Calculated properties

Calculations on a Sc-for-Ga substitution next to a native N interstitial (Sc(Ga)–N(i)) in wurtzite GaN (charge +1, spin 1, about Cs symmetry, nucleus: Sc with 6 N at 2.03 to 2.64 Å, part of the defect, 2.12 Å from the atom with the most spin) with HSE06 yield a net spin on the atom (in its Voronoi cell) of 0.057 electrons, a net s spin on the atom (in its PAW sphere) of 0.004 electrons, a net p spin on the atom (in its PAW sphere) of 0.006 electrons and a net d spin on the atom (in its PAW sphere) of 0.052 electrons.

Calculations on a Si-for-Hf substitution next to an Y-for-Hf substitution (Si(Hf)–Y(Hf)) in orthorhombic HfO2 [Pca21, No. 29] (charge 0, spin 1/2, about C1 symmetry, nucleus: O with 1 Si at 1.71 Å and 3 Hf at 2.28 to 2.72 Å, 2.53 Å from the atom with the most spin) with HSE06 (remark: a lower, rearranged state exists; the electron may be partly the host's own) yield an isotropic ¹⁷O hyperfine coupling a of -6.00 MHz, an axial ¹⁷O hyperfine coupling b (A∥ = a + 2b) of -4.94 MHz, a quadrupole coupling eQVzz/h of ¹⁷O of -4.49 MHz, a field-gradient asymmetry η of 0.29, a net spin on the atom (in its Voronoi cell) of 0.026 electrons and a net s spin on the atom (in its PAW sphere) of 0.001 electrons.